First-principles data

r2SCAN gives substitutional Si on an Mo site at the coincidence interface between tetragonal MoSi2(110) and O-terminated α-quartz SiO2(0001) (Γ = 1/1.59 nm⁻² (antisite atoms), 9:7 surface-cell registry, azimuthal rotation 19°, SiO2 strained 4.4% and 4%) (remark: this method missed its lab check; an idealized interface, with no sites tried inside the SiO2; the partner has distorted; the conductor would break within itself first; the fracture surfaces are metastable; the bare oxygen-rich face may have a lower form) a Rice–Wang ΔW_sep per antisite atom, antisite on the MoSi2 fracture surface (negative = embrittling) of -0.84 eV and a change in the work of separation per unit area, antisite atom on the MoSi2 fracture surface of -0.08 J/m2.
RPBE predicts that Al_Ni substitutional defect at the coincidence-site interface of NiAl(110) and cubic (3C) SiC(111) with Si termination (Γ = 1/1.16 nm⁻² (antisite atoms), 10:14 surface-cell registry, azimuthal rotation 10.9°, SiC strained 1.4% and -0.6%) (remark: the same calculation in r2SCAN missed its lab check; an idealized interface, with no sites tried inside the SiC; includes a transfer of charge that parted faces wouldn't have) has a Rice–Wang ΔW_sep per antisite atom, antisite on the SiC fracture surface (negative = embrittling) of -1.13 eV.